DFT results

According to r2SCAN+rVV10, the reaction O-H* + Ti(OtBu)4 → O-Ti(OtBu)3* + tBuOH (first ligand exchange) on hydroxylated α-cristobalite SiO2(101) (single silanols, 4.9 OH/nm²) (1.63 nm² surface cell) has a position of the slab's highest filled level on the vacuum scale prior to the reaction step of -8.31 eV, a vacuum-aligned lowest empty level of the slab before the surface reaction of -1.60 eV and an outward dipole moment of the cell at the transition state relative to the unreacted surface of 1.00 e Å.
At the r2SCAN+rVV10 level, the etch step (*N)2(*NH)Si(OH) + H2O(g) + H2O(g) → (*N)(*NH)Si(OH)2 + *NH + H2O(g) (H2O breaking the Si-N back bond (to *N), with a second H2O as the proton's relay) on β-Si3N4(0001) with a mixed termination of 6.0 NH2 nm⁻² and 6.0 NH nm⁻² (1.50 nm² supercell) shows a vacuum-referenced highest occupied eigenvalue of the slab prior to the step of -4.49 eV, a LUMO level of the slab before the etch step (E_vac = 0) of -0.58 eV, a highest occupied energy level of the slab relative to vacuum after the reaction step and removal of any gaseous product of -4.24 eV and a slab LUMO energy vs. vacuum after reaction, with any gas-phase product removed of -0.56 eV.
According to r2SCAN+rVV10, the reaction O-H* + O-Ta(NMe2)4* → (O)2Ta(NMe2)3* + HNMe2 (later ligand exchange; following O-H* + Ta(NMe2)5 → O-Ta(NMe2)4* + HNMe2; the grafted Ta is bonded to one O of the surface) on OH- and H-passivated Si(100)-2×1 with one of each per dimer, lined up on opposite sides of the dimer row (1.18 nm² surface cell) (remark: its k-points omit Γ, so the gap may be too wide) has a position of the slab's highest filled level on the vacuum scale prior to the reaction step of -4.17 eV and a vacuum-aligned lowest empty level of the slab before the surface reaction of -2.62 eV.